First-principles data

reaction Ru(Me-amd)(CO)* → Ru(CO)* + Me-amd* on Ru(10-15), Me-amd: N,N'-dimethylacetamidinate by harmonic transition-state theory on rev-vdW-DF2 (remark: this method missed its lab check on barriers) → lg(k_fwd/s⁻¹) at 200 °C 7.7, lg(k_fwd/s⁻¹) at 300 °C 8.6, lg(k_fwd/s⁻¹) at 400 °C 9.3, log10 of the reverse rate constant in s⁻¹ at 300 °C, per site at unit coverages 5.7